Computed values

Q: What does r2SCAN+U, with faces that a learned potential relaxed and DFT didn't give for Mn5O8 [C2/m]?
A: The E_f (5 nm NP, from slabs relaxed by MLIP, not DFT) is -1.878 eV per atom.

Task: estimate the r2SCAN, with faces that a learned potential relaxed and DFT didn't result for TbTiP [P4/nmm].
Answer: E_f (5 nm NP, from slabs relaxed by MLIP, not DFT) -0.987 eV per atom

Q: What does r2SCAN, with faces that a learned potential relaxed and DFT didn't give for C14 ZrAl2?
A: The E_f (5 nm NP, from slabs relaxed by MLIP, not DFT) is -0.354 eV per atom.

Task: estimate the r2SCAN+U, with faces that a learned potential relaxed and DFT didn't result for CaCrP2O7 [P-1].
Answer: E_f (5 nm NP, from slabs relaxed by MLIP, not DFT) -2.648 eV per atom